Calculated properties

Sr2Pd3CuSi4 in P-4m2, no. 115
functional: DFT (r2SCAN)
G-modulus: 42.8 GPa
tensile modulus: 112 GPa
Poisson ratio (ν): 0.31
mass density: 6.09 g/cm³
bulk modulus: 98.8 GPa
A_U: 0.60

GaSb3(PO4)6 in R3, no. 146
functional: DFT (r2SCAN)
G-modulus: 51.6 GPa
tensile modulus: 125 GPa
Poisson ratio (ν): 0.21
mass density: 3.79 g/cm³
bulk modulus: 71.8 GPa
A_U: 0.47